According to ωB97M-V/SMD//B3LYP-D4 with 12 explicit outer waters, C<sub>4</sub>H<sub>6</sub>O<sub>5</sub>(aq) ⇌ H⁺(aq) + C<sub>4</sub>H<sub>5</sub>O<sub>5</sub>⁻(aq) (ligand, in any protonation state: L-malate) (remark: the method's mean absolute error on like measurements is 1.1 log units) has an acid dissociation exponent at 25 °C of 5.4 and a Δ<sub>r</sub>G° at 25 °C of 30.9 kJ mol⁻¹.
At the PBE0-D3(BJ)/SMD//B3LYP-D4 with 12 explicit outer waters level, the aqueous equilibrium [Y(C2H5O7P2)(H2O)6] ⇌ [Y(C2H4O7P2)(H2O)4]⁻ + 2 H2O + H⁺ (ligand, in any protonation state: 1-hydroxyethane-1,1-diphosphonate) (remark: the same calculation in ωB97M-V/SMD missed its lab check; the method's mean absolute error on like measurements is 2.2 log units) shows an acid dissociation exponent at 25 °C of 4.9.
At the PBE0-D3(BJ)/SMD//B3LYP-D4 with no outer waters and a literature proton hydration energy level, the aqueous-phase conversion of [Sr(C<sub>4</sub>H<sub>5</sub>O<sub>6</sub>)(H<sub>2</sub>O)<sub>7</sub>]⁺ to [Sr(C<sub>4</sub>H<sub>4</sub>O<sub>6</sub>)(H<sub>2</sub>O)<sub>6</sub>] with release of H<sub>2</sub>O and H⁺ (ligand, in any protonation state: L-tartrate) (remark: the same calculation in ωB97M-V/SMD missed its lab check; the method's mean absolute error on like measurements is 4.1 log units) shows an acid dissociation exponent at 25 °C of 4.9.
At the r²SCAN-D4/SMD//B3LYP-D4 with no outer waters and a literature proton hydration energy level, the reaction [Ag(C<sub>2</sub>H<sub>3</sub>O<sub>2</sub>)(H<sub>2</sub>O)<sub>2</sub>](aq) ⇌ [Ag(C<sub>2</sub>H<sub>3</sub>O<sub>2</sub>)(OH)]⁻(aq) + H<sub>2</sub>O + H⁺(aq) (ligand, in any protonation state: acetate) (remark: the same calculation in ωB97M-V/SMD missed its lab check; the method's mean absolute error on like measurements is 4.0 log units) shows an acid dissociation exponent at 25 °C of 9.2.
According to PBE0-D3(BJ)/SMD//B3LYP-D4 with 12 explicit outer waters, the aqueous equilibrium [Cr(C4H4O6)(H2O)4]⁺ ⇌ [Cr(C4H3O6)(H2O)3] + H2O + H⁺ (ligand, in any protonation state: L-tartrate) (remark: the same calculation in ωB97M-V/SMD missed its lab check; the method's mean absolute error on like measurements is 2.2 log units) has an acid dissociation exponent at 25 °C of 1.3.
According to LC-ωPBE-D3(BJ)/SMD//B3LYP-D4 with no outer waters and a literature proton hydration energy, [Bi(C<sub>2</sub>H<sub>8</sub>N<sub>2</sub>)(H<sub>2</sub>O)<sub>5</sub>]3+ = [Bi(C<sub>2</sub>H<sub>8</sub>N<sub>2</sub>)(OH)(H<sub>2</sub>O)<sub>4</sub>]2+ + H+ (aqueous) (ligand, in any protonation state: ethylenediamine) (remark: the same calculation in ωB97M-V/SMD missed its lab check; the method's mean absolute error on like measurements is 4.1 log units) has an acid dissociation exponent at 25 °C of 0.5.
According to r²SCAN-D4/SMD//B3LYP-D4 with 12 explicit outer waters, the reaction [Pd(C<sub>3</sub>H<sub>2</sub>O<sub>4</sub>)(H<sub>2</sub>O)<sub>2</sub>](aq) ⇌ [Pd(C<sub>3</sub>H<sub>2</sub>O<sub>4</sub>)(OH)(H<sub>2</sub>O)]⁻(aq) + H⁺(aq) (ligand, in any protonation state: malonate) (remark: the same calculation in ωB97M-V/SMD missed its lab check; the method's mean absolute error on like measurements is 2.6 log units) has an acid dissociation exponent at 25 °C of 3.7.
According to ωB97M-V/C-PCM//B3LYP-D4 with no outer waters and a literature proton hydration energy, the reaction [Ta(C<sub>3</sub>H<sub>2</sub>O<sub>4</sub>)(C<sub>3</sub>H<sub>3</sub>O<sub>4</sub>)(OH)<sub>2</sub>(H<sub>2</sub>O)](aq) ⇌ [Ta(C<sub>3</sub>H<sub>2</sub>O<sub>4</sub>)(C<sub>3</sub>H<sub>3</sub>O<sub>4</sub>)(OH)<sub>3</sub>]⁻(aq) + H⁺(aq) (ligand, in any protonation state: malonate) (remark: the same calculation in ωB97M-V/SMD missed its lab check) has an acid dissociation exponent at 25 °C of -7.0.
At the r²SCAN-D4/SMD//B3LYP-D4 with 12 explicit outer waters level, the loss of one H⁺ and 2 H<sub>2</sub>O from [Y(C<sub>3</sub>H<sub>3</sub>O<sub>4</sub>)(H<sub>2</sub>O)<sub>7</sub>]²⁺ to give [Y(C<sub>3</sub>H<sub>2</sub>O<sub>4</sub>)(H<sub>2</sub>O)<sub>5</sub>]⁺ in aqueous solution (ligand, in any protonation state: malonate) (remark: the same calculation in ωB97M-V/SMD missed its lab check; the method's mean absolute error on like measurements is 2.6 log units) shows an acid dissociation exponent at 25 °C of -1.3.
According to ωB97M-V/C-PCM//B3LYP-D4 with no outer waters and a literature proton hydration energy, the aqueous deprotonation reaction [Mg(C<sub>2</sub>H<sub>3</sub>O<sub>2</sub>)(H<sub>2</sub>O)<sub>5</sub>]⁺ → [Mg(C<sub>2</sub>H<sub>3</sub>O<sub>2</sub>)(OH)(H<sub>2</sub>O)<sub>4</sub>] + H⁺ (ligand, in any protonation state: acetate) (remark: the same calculation in ωB97M-V/SMD missed its lab check) has an acid dissociation exponent at 25 °C of 13.4.
At the PBE0-D3(BJ)/SMD//B3LYP-D4 with 12 explicit outer waters level, the reaction [WO<sub>2</sub>(C<sub>3</sub>H<sub>3</sub>O<sub>4</sub>)<sub>2</sub>(H<sub>2</sub>O)](aq) ⇌ [WO<sub>2</sub>(C<sub>3</sub>H<sub>3</sub>O<sub>4</sub>)<sub>2</sub>(OH)]⁻(aq) + H⁺(aq) (ligand, in any protonation state: malonate) (remark: the same calculation in ωB97M-V/SMD missed its lab check; the method's mean absolute error on like measurements is 2.2 log units; a species often fell apart among outer waters) shows an acid dissociation exponent at 25 °C of 1.0.
According to ωB97M-V/SMD//B3LYP-D4 with 12 explicit outer waters plus a DLPNO-CCSD(T) correction found without them, the aqueous equilibrium [Hf(C2O4)(H2O)6]²⁺ ⇌ [Hf(C2O4)(OH)(H2O)4]⁺ + H2O + H⁺ (ligand, in any protonation state: oxalate) (remark: the same calculation in ωB97M-V/SMD missed its lab check; the method's mean absolute error on like measurements is 1.9 log units) has an acid dissociation exponent at 25 °C of -1.2.